Computed values

| crystal | system | method | remark | isotropic hyperfine parameter a for zirconium-91 [MHz] |
|---|---|---|---|---|
| monoclinic zirconium oxide | Si incorporated on the Zr sublattice, charge +1, spin 1/2, about C1 symmetry, nucleus: Zr with 7 O at 2.04 to 2.30 Å, 3.51 Å from the atom with the most spin | PBEsol on HSE06 geometries | the isotropic part is numerically unsure by about 3 MHz; the isotropic part lacks core polarization | 3.82 |